Crystal	Symmetry	Case	Method	Remark	Phonon frequency (below which 50% of the heat is carried) [THz]	Phonon mean free path (below which 50% of the heat is carried) [nm]
zinc-blende BP	F-43m	interstitial Co, charge +1, 2 unpaired electrons, no free-carrier scattering, 1e20 defects/cm³, 300 K, relaxation-time approximation	PBEsol (partly with r2SCAN force constants) + T-matrix and Boltzmann transport	the same calculation in r2SCAN missed its lab check on dopants that give free carriers; leaves out scattering by the defect's spin or reorientation; from a small supercell, whose images affect the defect strongly	3.3	500
4H-SiC	P63mc	interstitial F, 4H polytype, charge +1, no free-carrier scattering, 1e20 defects/cm³, 300 K, relaxation-time approximation	PBEsol (partly with r2SCAN force constants) + T-matrix and Boltzmann transport	the same calculation in r2SCAN missed its lab check on dopants that give free carriers; the defect's scattering is probably a little low; rough, as an atom is too loosely held to be harmonic	3.9	930
cubic diamond (C)	-	lithium in an interstitial position, neutral, 1 unpaired electron, 1e20 defects/cm³, 300 K, relaxation-time approximation	PBEsol (partly with r2SCAN force constants) + T-matrix and Boltzmann transport	the same calculation in r2SCAN missed its lab check; leaves out scattering by the defect's spin or reorientation; from a small supercell, whose images affect the defect strongly	6.9	1400
zinc-blende AlP	-	chromium substituting for aluminum, charge +1, 2 unpaired electrons, no free-carrier scattering, 1e20 defects/cm³, 300 K, relaxation-time approximation	PBEsol (partly with r2SCAN force constants) + T-matrix and Boltzmann transport	the same calculation in r2SCAN missed its lab check on dopants that give free carriers; the defect's scattering is probably a little low; leaves out scattering by the defect's spin or reorientation	2.2	320